DFT results

| formula | space group | method | result |
|---|---|---|---|
| Ti2Ta3Ge3 | P63/mcm | r2SCAN meta-GGA | occupation n_4p per Ge atom 3.1; occupied Ge 4p band centre relative to E_F -3.73 eV |
| LaSc2Ag | P4/mmm | r2SCAN meta-GGA | occupation n_5d per La atom 2.7; occupied La 5d band centre relative to E_F -1.02 eV; occupation n_4f per La atom 0.1; occupied La 4f band centre relative to E_F -0.59 eV; occupation n_3d per Sc atom 1.7; occupied Sc 3d band centre relative to E_F -1.06 eV |
| Ni4Sr3Li3N4 | Immm | r2SCAN meta-GGA | occupation n_3d per Ni atom 8.7; occupied Ni 3d band centre relative to E_F -2.40 eV; occupation n_2p per N atom 4.6; occupied N 2p band centre relative to E_F -4.52 eV |
| iron(III) tantalate | C2/m | r²SCAN+U | occupation n_3d per Fe atom 5.6; mean energy of the filled iron 3d states measured from the valence band edge -5.48 eV; occupation n_5d per Ta atom 2.3; mean energy of the filled tantalum 5d states measured from the valence band edge -3.76 eV; occupation n_2p per O atom 5.0; mean energy of the filled oxygen 2p states measured from the valence band edge -2.58 eV |
| Cu2MoO7Se | P21/c | r²SCAN+U+rVV10 | occupation n_2p per O atom 4.9; mean energy of the filled oxygen 2p states measured from the valence band edge -3.05 eV |
| ZnAu5Ag6 | C2/m | r2SCAN meta-GGA | occupation n_4d per Ag atom 9.9; occupied Ag 4d band centre relative to E_F -4.82 eV; occupation n_5d per Au atom 9.8; occupied Au 5d band centre relative to E_F -4.46 eV; occupation n_3d per Zn atom 10; occupied Zn 3d band centre relative to E_F -7.73 eV |
| La3AlSe2 | Immm | r²SCAN+rVV10 | occupation n_4p per Se atom 4.5; occupied Se 4p band centre relative to E_F -3.91 eV |
| C6H14N8O4S2 | C2/c | r²SCAN+rVV10 | occupation n_2p per N atom 3.9; mean energy of the filled nitrogen 2p states measured from the valence band edge -5.63 eV; occupation n_3p per S atom 4.4; mean energy of the filled sulfur 3p states measured from the valence band edge -1.17 eV |
| Ga3RhNi2Hf3 | P-62m | r2SCAN meta-GGA | occupation n_4s per Ga atom 1.1; occupied Ga 4s band centre relative to E_F -7.18 eV; occupation n_4p per Ga atom 2.4; occupied Ga 4p band centre relative to E_F -3.07 eV |
| HgBi2O4 | C2/m | r²SCAN+rVV10 | occupation n_6s per Bi atom 1.7; mean energy of the filled bismuth 6s states measured from the valence band edge -8.47 eV; occupation n_6p per Bi atom 1.4; mean energy of the filled bismuth 6p states measured from the valence band edge -3.57 eV; occupation n_5d per Hg atom 9.7; mean energy of the filled mercury 5d states measured from the valence band edge -6.14 eV |
| WO(PO4) | C2/c | r²SCAN+U | occupation n_5d per W atom 3.2; mean energy of the filled tungsten 5d states measured from the valence band edge -5.23 eV; occupation n_3p per P atom 1.0; mean energy of the filled phosphorus 3p states measured from the valence band edge -7.01 eV; occupation n_2p per O atom 5.0; mean energy of the filled oxygen 2p states measured from the valence band edge -4.65 eV |
| C14H14Cl2HgN2O | P-1 | r²SCAN+rVV10 | occupation n_2p per C atom 2.8; mean energy of the filled carbon 2p states measured from the valence band edge -5.02 eV; occupation n_2p per O atom 4.1; mean energy of the filled oxygen 2p states measured from the valence band edge -4.96 eV; occupation n_3p per Cl atom 5.6; mean energy of the filled chlorine 3p states measured from the valence band edge -1.53 eV |
| Ga2Co3Sc | P6/mmm | r2SCAN meta-GGA | occupation n_4p per Ga atom 2.6; occupied Ga 4p band centre relative to E_F -3.79 eV |
| Sn2PdLa2 | C2/m | r2SCAN meta-GGA | occupation n_5s per Sn atom 1.3; occupied Sn 5s band centre relative to E_F -7.48 eV; occupation n_5p per Sn atom 2.9; occupied Sn 5p band centre relative to E_F -2.12 eV |
| IrNi3Co2 | Cmmm | r2SCAN meta-GGA | occupation n_3d per Co atom 7.7; occupied Co 3d band centre relative to E_F -3.03 eV; occupation n_3d per Ni atom 8.8; occupied Ni 3d band centre relative to E_F -2.37 eV; occupation n_5d per Ir atom 8.1; occupied Ir 5d band centre relative to E_F -3.60 eV |
| In4AgPt3Sr2 | P-4m2 | r2SCAN meta-GGA | occupation n_5d per Pt atom 9.2; occupied Pt 5d band centre relative to E_F -3.04 eV; occupation n_4d per Ag atom 9.8; occupied Ag 4d band centre relative to E_F -5.32 eV; occupation n_5s per In atom 1.3; occupied In 5s band centre relative to E_F -5.76 eV |